Simulation summary

CuBiS2 (space group I-42d), on the lattice of CuInS2 by r²SCAN → mean distance to the closest neighbouring atom 2.307 Å, average Bi-site bond length (4 nearest neighbors) 2.639 Å
L10 TiIr, shear strain of +5.4% between the [001] and [100] directions by r²SCAN → mean distance to the closest neighbouring atom 2.652 Å, smallest first-neighbour distance of iridium 2.652 Å, maximum first-shell Ir–neighbour separation r_max 2.921 Å
YPd5Se (space group P4/mmm), on the lattice of YPd5Te by r²SCAN → mean distance to the closest neighbouring atom 2.721 Å, average Se-site bond length (8 nearest neighbors) 2.628 Å
MgZn3S3Te (space group P3m1), shear strain of +4.5% between the [0001] and [1-100] directions by r²SCAN → mean distance to the closest neighbouring atom 2.381 Å, smallest first-neighbour distance of sulfur 2.321 Å, maximum first-shell S–neighbour separation r_max 2.457 Å
ScAl2BP4 (space group Imm2), lattice parameters set to GaAl2BP4 values by r²SCAN → mean distance to the closest neighbouring atom 2.150 Å, average Sc-site bond length (5 nearest neighbors) 2.508 Å
Mg2Cd3S4Se (space group I-4m2), lattice parameters set to Mg2Zn3S4Se values by GGA-PBEsol → mean distance to the closest neighbouring atom 2.375 Å, average Cd-site bond length (4 nearest neighbors) 2.410 Å
Pd6Co (space group C2/m), lattice parameters set to Pd6Pt values by r²SCAN → mean distance to the closest neighbouring atom 2.721 Å, average Co-site bond length (12 nearest neighbors) 2.745 Å
Mg3In2Ge3 (space group Immm), lattice parameters set to Mg3In2Sn3 values by r²SCAN (remark: doubtful: a control may not isolate what it is meant to, or may not be quite as described) → mean distance to the closest neighbouring atom 3.083 Å, average Ge-site bond length (12 nearest neighbors) 3.206 Å